Computed values

Calculations on a neutral Si vacancy (site 1 of 2) in GeSi3O8 [P2/m] (48-atom cell) with DFT-PBEsol (remark: doubtful: the moment doesn't fit the electron count, so bands are partly filled on this k-mesh) yield a total magnetic moment per cell of 3.031 μB and a maximum site-projected spin moment of 0.367 μB.
With rSCAN, we obtain for iron on the gallium site in GaBP2 [P-4m2] (1 in 8) a total magnetic moment per cell of 3 μB and a maximum site-projected spin moment of 2.294 μB.
With DFT-PBE, we obtain for arsenic on the sulfur site (next to 3 Hf) in HfZrS2Se2 [P3m1] (under +2.4% of biaxial strain in the (0001) plane, 1 in 8) (remark: doubtful) a total magnetic moment per cell of 0.190 μB and a maximum site-projected spin moment of 0.074 μB.
With DFT (LDA), we obtain for zinc on the aluminum site (site 3 of 3) in ordered In0.5Al0.5Se [Cm] (11.1% Zn) (remark: doubtful) a total magnetic moment per cell of 0.074 μB and a maximum site-projected spin moment of 0.014 μB.